SiH8 (I-4m2)
functional: PET-OMAD-S+D3(BJ) (machine-learned potential)
minimum optical phonon frequency ω_min at the Γ point (imaginary modes negative): 38.20 cm⁻¹